DFT results

r2SCAN+rVV10 run on Zn₄TeSe₃ in P4̄3m, temp. 300 K finished: 50% quantile of the κ_L-weighted phonon frequency distribution = 41 1/cm, 90% quantile of the κ_L-weighted phonon frequency distribution = 95 1/cm
HSE06+SOC run on Ba₃AsN in P6₃/mmc, holes finished: maximum PF/τ at 300 K = 5.3 ×10¹⁰ W/(m K² s), maximum PF/τ at 600 K = 20 ×10¹⁰ W/(m K² s), maximum PF/τ at 900 K = 34 ×10¹⁰ W/(m K² s)
r2SCAN+SOC run on weberite-type Ag₂Te₂O₇, electrons (remark: The undoped crystal's own electrons and holes change the coefficient by 10 μV/K or more up to 10²⁰ per cm³ at 300 K, up to 10²⁰ at 600 K and up to 10²⁰ at 900 K, and the second set's often at heavier doping and lower temperature too. Those values hang on the overlap, and on giving electrons and holes the same relaxation time. r2SCAN can close a real gap. HSE06 gives these bands a gap of 0.65 eV) finished: maximum PF/τ at 300 K = 4.3 ×10¹⁰ W/(m K² s), maximum PF/τ at 600 K = 9.7 ×10¹⁰ W/(m K² s), maximum PF/τ at 900 K = 16 ×10¹⁰ W/(m K² s)
r2SCAN+rVV10 and r2SCAN run on BiSe2 in C2/m finished: ⟨ħω_LO⟩ = 16 meV
r2SCAN and HSE06 run on PtRhF6 in P-1 finished: electronic part of the relative permittivity (ε_el) = 3.86, phonon contribution to the static permittivity = 1.73, index of refraction (n) = 1.96, optical anisotropy Δn = 0.156, reflectance in the transparent region below the gap = 0.106, electronic polarizability = 11.6 Å³ per formula unit
HSE06+SOC run on BaAgScS₃ in P2₁/m, holes finished: thermoelectric power at 900 K and a carrier density of 1e+18 cm⁻³ = 649 uV/K, thermoelectric power at 900 K and a carrier density of 1e+19 cm⁻³ = 451 uV/K, thermoelectric power at 900 K and a carrier density of 1e+20 cm⁻³ = 256 uV/K, thermoelectric power at 900 K and a carrier density of 1e+21 cm⁻³ = 82 uV/K
r2SCAN+rVV10 run on SrCaSeS in R3m finished: high-frequency edge of the phonon DOS = 300 1/cm, highest zone-centre LO frequency = 300 1/cm, average phonon frequency = 159 1/cm, first-moment Debye temperature = 305 K, width of the largest phonon bandgap = 0 1/cm, zero-point vibrational energy (ZPVE) = 29.6 meV per atom
DFT (r2SCAN) run on BiSc₂IrO₈ in Cmmm, temp. 600 K finished: lattice thermal conductivity (κ_l) along [100] = 7.3 W/(m K), b-direction phonon thermal conductivity k_ph = 6.1 W/(m K), LTC along the c-axis = 12 W/(m K)